DFT results

compound & symmetry & case & theory & remark & result & experiment \\
\hline
monoclinic W3Y2O12 & P2_1/c & temperature: 300 & Boltzmann equation in PET-MAD, on a structure that the potential relaxed and DFT didn't & - & proportion of lattice thermal conductivity due to interband phonon tunnelling at 300 K (Boltzmann transport, machine-learned interatomic potential) 58.00 %; τ_4ph⁻¹/τ_tot⁻¹ for heat-carrying phonons at T = 300 K (machine-learned potential, Boltzmann equation) 4.0 %; κ-weighted median phonon MFP (MLIP, BTE, 300 K) 2.3 nm; lattice thermal conductivity along the a axis at 300 K from the Boltzmann transport equation with a machine learning interatomic potential 1.00 W/mK; phononic thermal conductivity κph parallel to the crystallographic b axis at 300 K from the BTE with a machine learning potential (MLP) 1.03 W/mK; lattice thermal conductivity along [001] at 300 K obtained by solving the BTE with MLIP force constants 0.83 W/mK & - \\
CuBS2 & P-4m2 & - & r2SCAN & - & K0 122 GPa & - \\
orthorhombic GeSeS & Pmmn & - & HSE06 with spin-orbit coupling where it matters, at 300 K & - & electron density-of-states effective mass (HSE06) 0.21 m₀ & - \\
cubic Au3Sc3Sb4 & I-43d & - & HSEsol & - & calculated Eg (direct) 1.09 eV; ρ 9.34 g cm⁻³; signed distance to the hull of all other phases (positive above) 5 meV/atom & - \\
orthorhombic CaGe & Cmcm & - & r2SCAN & - & V/N 24.6 Å³ per atom & - \\
monoclinic Zr3Sc5LiN9 & Cm & - & r2SCAN & - & net magnetization 0.00 Bohr magnetons per atom & - \\
rhombohedral TmTlS2 & R-3m & (0001) surface plane & r2SCAN+rVV10 & 4f levels left out & ionisation energy 4.45 eV & - \\
orthorhombic Ni6NbTa & Pmm2 & - & r2SCAN & - & K0 237 GPa & - \\
trigonal BiCo2Ta2KSb2 & P3m1 & - & r2SCAN & - & calculated energy gap 0.33 eV & - \\
magnesioferrite (Fe2MgO4) & - & - & r2SCAN+U & - & ρ 4.38 g cm⁻³; signed distance to the hull of all other phases (positive above) 44 meV/atom & density 4.52 g/cm³ (spinel, given as specific gravity) \\
DyTaN2Se & P3m1 & - & an independent-particle absorption spectrum (r2SCAN, shifted to G0W0's gap) & 4f levels left out & calculated energy of the absorption threshold above the fundamental gap 0.96 eV; optical birefringence at 589 nm 0.134; refractive index at a wavelength of 589 nm 3.26 & - \\
rhombohedral LaTlS2 & R-3m & - & r2SCAN+rVV10 & - & dn_avg/dP 23.08 10⁻³ per GPa; maximum stress-optic coefficient 35.43 per TPa; max. AOFM for longitudinal acoustic waves 57.30 10⁻¹⁵ s³/kg; max. Brillouin FOM (n⁷p²/ρv) 1690.2 10⁻⁹ m² s/kg & - \\
hexagonal HfS2 & P6_3/mmc & - & HSE06+D3 & - & net magnetization 0.00 Bohr magnetons per atom & - \\
triclinic ZnCr3Ge3Ta5N16 & P1 & - & a learned potential, harmonic, on a structure that the potential relaxed and DFT didn't & - & wavenumber of the lowest-lying q = 0 optical phonon computed with an ML potential (negative for an unstable mode) 62 cm-1; ML-potential frequency of the top Gamma-point phonon excluding the LO shift 844 cm-1; MLIP-predicted frequency of the softest cell-doubling mode (negative for an unstable mode) 48 cm-1; frequency of the most unstable phonon mode with a machine-learned interatomic potential (negative, or 0 if all modes are stable) 0 cm-1; maximum phonon frequency (machine-learning potential) 844 cm-1; first moment of the normalised phonon DOS from a machine-learned potential 414 cm-1 & - \\
monoclinic NbTiO3N & C2/m & - & r2SCAN+U & - & V/N 12.3 Å³ per atom & - \\
monoclinic NbBiO4 & C2/c & - & r2SCAN & - & ρ 7.69 g cm⁻³; signed distance to the hull of all other phases (positive above) 18 meV/atom; cohesion energy 5.63 eV atom⁻¹ & NbBiO4 (phase not stated): density 7.297 g/cm³ (from XRD lattice parameters) \\
rhombohedral Nb3TiO6 & R-3 & - & r2SCAN, Reuss's bound at 300 K & - & bulk modulus in the Reuss approximation at T = 300 K from the r2SCAN meta-GGA 159.3 GPa & - \\
tetragonal ZnMgTe2 & I-42d & wavelength: 355, thickness: 2000, diameter: 80, bias: 5, gap: HSE06, bands: semilocal & a photodiode's simulation (drift-diffusion, with HSE06's gap and AMSET on r2SCAN's bands) & - & photodiode cut-off frequency 10.79 GHz; QE at 355 nm 100 %; bandwidth × quantum efficiency 10.79 GHz; saturation photocurrent per unit area 652.8 A/cm² & - \\
tetragonal Cu4MgSb2 & P4/mmm & - & r2SCAN & - & V/N 17.2 Å³ per atom & - \\
HoGa2 & P6/mmm & - & phonons alone in r2SCAN, at 300 K & - & r2SCAN electron mean free path at 300 K 5.5 nm & - \\
tetragonal FeMo8Ta & P4/m & (501) surface plane & r2SCAN & - & surface energy γ 3.10 J m-2 & - \\
TlAgBi2SnSe2S3 & R3m & - & HSE06 & - & calculated energy gap 0.34 eV & - \\
RbBa3Ca12Nb16O48 & Pmmm & - & r2SCAN, from the optical spectrum & - & Drude plasma energy ħω_p 4.15 eV & - \\
orthorhombic Mg4Li4Rb3H5F10 & Amm2 & - & HSE06 & - & calculated energy gap 6.40 eV & - \\